[r2SCAN] indium(III) phosphide (space group F4̄3m), Si_P substitutional defect at a 30° Shockley partial with P core, Burgers vector 1/6⟨112⟩, line along ⟨110⟩, glide plane (111), core structure: glide set, with its core atoms paired along the line, one defect per 16.7 Å of line (remark: this method missed its lab check in Si; includes the potential of a charged line, which depends on the cell): binding energy to the dislocation (positive = attractive) at a Fermi level 0.49 eV above the VBM = 0.71 eV, binding energy to the dislocation (positive = attractive) at a Fermi level 0.99 eV above the VBM = 0.71 eV